First-principles data

With HSE06, we obtain for a fluorine–chlorine defect pair ($\mathrm{F_{i}}$–$\mathrm{Cl_{C}}$) in 4H-SiC (4H polytype, charge -1, spin 1/2, on the hexagonal site of C, about C1 symmetry, nucleus: F with 1 Si at 1.77 Å, part of the defect, 2.84 Å from the atom with the most spin) (remark: in a test radical the isotropic part was over 25% off the all-electron value) a principal ¹⁹F hyperfine value (smallest in size) of -0.45 MHz, a principal ¹⁹F hyperfine value (middle in size) of -4.11 MHz, a principal ¹⁹F hyperfine value (largest in size) of -4.41 MHz and a core-polarization part of the isotropic ¹⁹F hyperfine coupling of 0.15 MHz. With HSE06, we obtain for a vacancy–fluorine defect pair ($\mathrm{V_{Ge}}$–$\mathrm{F_{O}}$) in alpha-quartz GeO$_{2}$ [P3$_{1}$21] (charge 0, spin 1/2, about C1 symmetry, nucleus: F with 1 Ge at 1.71 Å, part of the defect, 2.91 Å from the atom with the most spin) (remark: in a test radical the isotropic part was over 25% off the all-electron value) a principal ¹⁹F hyperfine value (smallest in size) of -3.90 MHz, a principal ¹⁹F hyperfine value (middle in size) of -4.00 MHz, a principal ¹⁹F hyperfine value (largest in size) of 5.06 MHz and a core-polarization part of the isotropic ¹⁹F hyperfine coupling of -0.12 MHz. Calculations on a fluorine–fluorine defect pair ($\mathrm{F_{O}}$–$\mathrm{F_{O}}$) in o-HfO$_{2}$ [Pca2$_{1}$] (charge +1, spin 1/2, on the O site with 3 Hf at a mean 2.10 Å and the O site with 3 Hf at a mean 2.10 Å, about C1 symmetry, nucleus: F with 3 Hf at 2.17 to 2.34 Å, part of the defect, 2.17 Å from the atom with the most spin) with HSE06 (remark: this charge is never the stable one; the electron may be partly the host's own; in a test radical the isotropic part was over 25% off the all-electron value) yield a principal ¹⁹F hyperfine value (smallest in size) of 6.75 MHz, a principal ¹⁹F hyperfine value (middle in size) of 7.63 MHz, a principal ¹⁹F hyperfine value (largest in size) of 21.4 MHz and a core-polarization part of the isotropic ¹⁹F hyperfine coupling of -0.50 MHz. With HSE06, we obtain for a hydrogen–fluorine defect pair ($\mathrm{H_{i}}$–$\mathrm{F_{O}}$) in zircon (ZrSiO$_{4}$) (charge -1, spin 1/2, about C1 symmetry, nucleus: F with 1 Si at 1.96 Å, 1 H at 2.03 Å and 2 Zr at 2.25 to 2.30 Å, part of the defect, 2.3 Å from the atom with the most spin) (remark: in a test radical the isotropic part was over 25% off the all-electron value) a principal ¹⁹F hyperfine value (smallest in size) of -0.48 MHz, a principal ¹⁹F hyperfine value (middle in size) of -8.12 MHz, a principal ¹⁹F hyperfine value (largest in size) of 33.9 MHz and a core-polarization part of the isotropic ¹⁹F hyperfine coupling of -1.50 MHz.